DFT results

| formula | space group | system | experimental value | method | remark | result |
|---|---|---|---|---|---|---|
| rutile ruthenium dioxide | - | +1% (110) biaxial strain, out-of-plane dimension fixed | - | DFT (r2SCAN) | doubtful | strain energy 4.472 meV/atom |
| L12 Fe3Pt | Pm-3m | - | saturation moment per atom = 2.2 μB (Cu3Au (L1_2) type, ordered, extrapolated to 0 K, magnetization) | r2SCAN+rVV10 | - | magnetic moment 2.32 Bohr magnetons per atom |
| BaAl2Ga2O7 | P63/m | at 1.5 GPa | - | DFT-PBEsol | - | conduction-band effective mass 0.36 m0 |
| bismuth oxyfluoride | R-3m | sheared by +4.5% between the [1-100] and [0001] axes | unstrained BiOF (zavaritskite, P4/nmm): refractive index = 2.213 (at 589 nm) | HSE06+BSE | - | ground-state direct-exciton binding energy 0.429 eV; BSE refractive index at 589 nm 2.339 |
| Au2 Ca1 Sn2 Y1 | P-3m1 | - | - | DFT-PBEsol | without LO-TO splitting | highest Γ-point phonon frequency 201 cm^-1 |
| Ag2CdGeSSe3 | Cm | - | - | PET-OMAD-S+D3(BJ) (machine-learned potential) | - | V/N 23.9 Å³ per atom |
| Pb3ZnSTe3 | R3m | - | - | hybrid DFT (HSE06) | - | compression modulus 27 GPa |
| Br6 Cs2 Mg1 Pd1 | I4/mmm | - | - | hybrid DFT (HSE06) | - | V/N 34.1 Å³ per atom |
| Hf1 S5 Te1 Zr2 | P1 | (001) plane strained biaxially by +2% | - | CHGNet 0.3.0+D3(BJ) (machine-learned potential) | - | strain energy 3.335 meV/atom; mean biaxial stress (tension positive) 1.116 GPa |
| Au2 Ba3 O1 Sr1 | C2/m | uniaxial strain ε = +0.5% along [010] | - | DFT-PBEsol | doubtful: it relaxed to a cell whose proportions differ from the given one's by over 8% | V/N 31.1 Å³ per atom |
| ordered BCl0.5Br2.5 | Pm | P = 4 GPa | - | HSE06+BSE | - | ground-state direct-exciton binding energy 1.594 eV; BSE refractive index at 589 nm 2.116 |
| Mn2FeCoN4 | I-4 | - | - | DFT-PBEsol | - | formation energy from the elements -0.34 eV per atom |